Calculated properties

Within ωB97X-D3(BJ), the Ta(CH₃)₃Cl₂ + CH₃CH₂OH → Ta(CH₃CH₂O)(CH₃)₂Cl₂ + CH₄ protolysis transition state in the gas phase (via the spin-singlet route) is found to have a magnitude of the imaginary frequency of 1262 cm-1, a Ta-H distance (additional bond between the two reactants) of 2.10 Å, a Ta-H Mayer bond order (additional bond between the two reactants) of 0.14 and a total Hirshfeld charge on the first reactant's atoms of -0.11 e.
Within ωB97X-D3(BJ), the transition state of the gas-phase ligand exchange WH2Cp2 + AlI3 → WHCp2I + AlHI2 (via the spin-singlet route) is found to have a magnitude of the imaginary frequency of 296 cm-1, a W-Al distance (additional bond between the two reactants) of 3.56 Å, a W-Al Mayer bond order (additional bond between the two reactants) of 0.20 and a total Hirshfeld charge on the first reactant's atoms of 0.40 e.
Within ωB97X-D3(BJ), the transition state of the gas-phase protolysis RuCl4 + CH3CH(CH3)OH → Ru(CH3CH(CH3)O)Cl3 + HCl (singlet path) is found to have a magnitude of the imaginary frequency of 987 cm-1 and a total Hirshfeld charge on the first reactant's atoms of -0.17 e.
the transition state of the gas-phase protolysis SnCl3I + HI → SnCl2I2 + HCl (singlet path) was studied in ωB97X-D3(BJ), where its magnitude of the imaginary frequency equals 690 cm-1, its Cl-I distance (additional bond between the two reactants) equals 3.28 Å, its Cl-I Mayer bond order (additional bond between the two reactants) equals 0.12 and its total Hirshfeld charge on the first reactant's atoms equals -0.03 e.
the transition state of the gas-phase ligand exchange MoF6 + GeH4 → MoHF5 + GeH3F (singlet path) was studied in ωB97X-D3(BJ), where its magnitude of the imaginary frequency equals 301 cm-1, its Mo-Ge distance (additional bond between the two reactants) equals 3.09 Å, its Mo-Ge Mayer bond order (additional bond between the two reactants) equals 0.21 and its total Hirshfeld charge on the first reactant's atoms equals -0.21 e.
Within ωB97X-D3(BJ), the transition state of the gas-phase protolysis SiHCl2I + HI → SiCl2I2 + H2 (singlet path) is found to have a magnitude of the imaginary frequency of 874 cm-1, a Si-H distance (additional bond between the two reactants) of 1.80 Å, a Si-H Mayer bond order (additional bond between the two reactants) of 0.23 and a total Hirshfeld charge on the first reactant's atoms of 0.14 e.
the transition state of the gas-phase addition Nb((CH3)3CN)(N(CH3)2)3 + BH3 → NbH(BH2NC(CH3)3)(N(CH3)2)3 (singlet path, step 2 of 2) was studied in ωB97X-D3(BJ), where its magnitude of the imaginary frequency equals 159 cm-1, its Nb-B distance (additional bond between the two reactants) equals 2.45 Å, its Nb-B Mayer bond order (additional bond between the two reactants) equals 0.29, its Nb-H distance (additional bond between the two reactants) equals 2.30 Å, its Nb-H Mayer bond order (additional bond between the two reactants) equals 0.15 and its total Hirshfeld charge on the first reactant's atoms equals 0.16 e.
Within ωB97X-D3(BJ), the transition state of the gas-phase ligand metathesis of WOF₄ with SiH(CH₃)₃ yielding WH(O)F₃ and SiF(CH₃)₃ (via the spin-singlet route) is found to have a magnitude of the imaginary frequency of 169 cm-1, a W-Si distance (additional bond between the two reactants) of 3.07 Å, a W-Si Mayer bond order (additional bond between the two reactants) of 0.16 and a total Hirshfeld charge on the first reactant's atoms of -0.14 e.